DFT results

According to DFT-PBEsol, Zr3RhN [Cmcm] has a volume of 16.4 Å³/atom.

According to HISS, Ag₂Cu₄BiAsSe₈ [Amm2, no. 38] has a volume of 23.9 Å³/atom.

According to DFT-HSE06, Sc₅SiSe₂S₂ [C2/m, no. 12] has a volume of 19.2 Å³/atom.

At the PET-OMat-S (machine-learned potential) level, Zr₄GeC₂As [P-6m2, no. 187] shows a volume of 16.6 Å³/atom.